Calculations on the (001) surface of TlCl (thallium chloride) (Fm-3m) (9.8 Å slab) with GGA-PBE yield an electron affinity of 2.7 eV.
Calculations on A-lanthanum oxide(0001) (6.2 Å slab) with revPBE yield an electron affinity of 1.2 eV. In experiments on La2O3 (P-3m1), the electron affinity is 1.9 eV.
With PBE+D3(BJ), we obtain for a sheet of SnZrS4 (P2/m) (number of layers: 3) an electron affinity of 6.4 eV.
With GGA-PBEsol, we obtain for delafossite AlAuO2(11-20) (R-3m) (8.7 Å slab) an electron affinity of 4.0 eV.
Calculations on the (010) surface of GeSi2N4 (P21/m) (4.5 Å film) with GGA-PBE yield an electron affinity of 5.3 eV.
Calculations on a sheet of GeS2 (germanium disulfide) (P4_2/nmc) (number of layers: 2) with HSE06@PBE yield an electron affinity of 4.0 eV.
Calculations on the (111) surface of diamond-cubic Ge (Fd-3m) (19.7 Å film, hydrogen-capped) with GGA-PBEsol yield an electron affinity of 4.1 eV.
With HSE, we obtain for a sheet of ScSb2Se4Br an electron affinity of 4.1 eV.
With HSE, we obtain for a neutral Se-site vacancy (V_Se) in a sheet of GeSe (germanium selenide) (36 atoms per supercell) (remark: doubtful) an electron affinity of 3.6 eV.
With LAK, we obtain for a sheet of 2H-cadmium iodide (number of layers: 4) an electron affinity of 3.6 eV.
Calculations on B4 magnesium oxide(11-20) (9.9 Å slab) with HSE06+D3(BJ) yield an electron affinity of 2.1 eV. As measured, MgO (Fm-3m) has an electron affinity of 1 eV.
With r²SCAN, we obtain for the (100) surface of CaZnBiF (P4/nmm) (4.2 Å film) an electron affinity of 2.7 eV.